r2SCAN+D3(BJ) predicts that a neutral Sc-site vacancy (site 2 of 2) in Al2InYSc2N6 in P1, #1 (calculated in a cell of 36 atoms) has a net spin moment of the cell of 3 μB and a largest spin moment on one atom of 0.578 μB. DFT (r2SCAN) gives N substituting for O in scheelite SrWO4 in I41/a (6.25% N) a lattice constant a of 5.456 Å, a lattice constant c of 11.99 Å, a mean distance from the doped site to its nearest neighbour of 1.859 Å and a change in volume per atom of 0.784 %. DFT-PBEsol gives the neutral F self-interstitial in titanium nitride fluoride in I41md, #109 (calculated in a cell of 30 atoms) a largest shift of a host atom of 1.273 Å. PBE+D3(BJ) predicts that a freestanding sheet of MoSnS4 in Pmmn, #59 (2-layer) has a mean distance to the nearest neighbour of 2.447 Å, a height between the outermost atoms of 8.937 Å and a mean spacing of the layers of 5.815 Å. MACE-MPA-0 (machine-learned potential) gives a ZnCd2S2Se(100) slab in I-4m2, #119 (8.1 Å thin film) a surface energy of 0.29 J/m2. hybrid DFT (HSE06) gives Sn2Hf4SiGeO16 in Pmmm, #47 a calculated band gap of 3.51 eV. DFT (r2SCAN) gives a neutral O-site vacancy (site 8 of 11) in tantala in Cm, #8 (calculated in a cell of 42 atoms) a mean outward shift of the defect site's first shell of neighbours of -0.043 Å and a largest shift of a host atom of 0.171 Å. MACE-MPA-0+D3(BJ) (machine-learned potential) gives a freestanding sheet of ScSbTe3 a mean in-plane Young's modulus of the sheet of 57.63 N/m. DFT-PBEsol predicts that the (11-20) surface of MoP in P-6m2 (8.0 Å film) has a work function of 4.59 eV. DFT-PBEsol predicts that a (10-10)-oriented slab of Nb2TaN3 (~7 Å slab cut parallel to {11-20} of the hexagonal parent structure, with As occupying the outermost N sites) has a density of states within about 0.2 eV of the Fermi level of 0.534 states/eV per atom. HSEsol gives a cotunnite-type barium hydride(001) slab (7.8 Å thin film) an ionization energy of 4.35 eV. DFT-PBE predicts that an α-ScHO2(010) slab in Pnma, #62 (8.1 Å thin film) has an electron affinity of 1.81 eV. hybrid DFT (HSE06) gives Na-site Cd (9-fold site) in hexagonal sodium antimonide in P63/mmc, #194 (sublattice concentration 1/18) a calculated widest gap near the Fermi level of 0.685 eV and a calculated gap between filled and empty levels of 0.000 eV. Measurements on Na3Sb (hexagonal, P63/mmc) find a band gap of 1.1 eV (n-type photocathode). DFT (LDA) gives CrCsP2Te7 in C2, #5 (remark: doubtful: it includes the strain energy of another functional's geometry) a formation energy of 0.00 eV/atom. DFT (r2SCAN) predicts that Sc-site Pb in In3ScN4 in Pm, #6 (sublattice concentration 1/4) has a lattice constant a of 5.709 Å, a lattice constant b of 3.561 Å, a lattice constant c of 6.154 Å, a mean distance from the doped site to its 4 nearest neighbours of 2.250 Å and a change in volume per atom of 1.909 %. DFT-PBEsol gives S-site Sb (site 6 of 10) in a sheet of Nb2ZrHf2S10 (5% Sb-doped) (remark: doubtful) a work function of 5.47 eV. DFT (r2SCAN) predicts that a neutral Se-site vacancy (site 2 of 3) in a sheet of arsenic selenide (calculated in a cell of 30 atoms) has an electron affinity of 4.58 eV. DFT (r2SCAN) gives a L12 Pb3Na(111) slab (11.2 Å thin film) a work function of 3.42 eV. DFT (r2SCAN) predicts that Cd substituting for Fe in LiNbO3-type InFeO3 in R3c (25% Cd) (remark: not the ground state; doubtful: the run may have ended in a false, metastable or unconverged electronic or spin state) has a density of states within about 0.4 eV of the Fermi level of 0.133 states/eV per atom, a spin polarisation near the Fermi level of -97.28 % and a net spin moment of the cell of 12 μB. DFT (r2SCAN) predicts that a neutral Pt vacancy in B20 PtAl in P213 (32-atom cell) (remark: doubtful) has a density of states within about 0.4 eV of the Fermi level of 0.187 states/eV per atom. SevenNet-l3i5 (machine-learned potential) gives the (001) surface of CoSbS in P213 (8.8 Å film) a surface energy of 0.59 J/m2. WC predicts that SnHfZn2O6 in R3, #146 (remark: doubtful) has a hole mass (harmonic mean over directions) of 3.836 m_e. DFT-PBEsol gives Si2CGe in R3m, #160 a density of states within about 0.4 eV of the Fermi level of 0.200 states/eV per atom. DFT-PBEsol predicts that an AgTi3(0001) slab in P63/mmc, #194 (4.8 Å thin film) has a density of states within about 0.2 eV of the Fermi level of 1.841 states/eV per atom.